When the (Cu_Zn + Na_Zn) complex in wurtzite zinc oxide (charge -1, spin 1/2, about Cs symmetry, nucleus: Zn with 4 O at 1.92 to 1.98 Å, 3.2 Å from the atom with the most spin, mean of 2 alike) is calculated with DD-PBE0 on HSE06 geometries, the quadrupole coupling eQVzz/h of ⁶⁷Zn is -9.27 MHz and the net spin on the atom (in its Voronoi cell) is 0.002 electrons.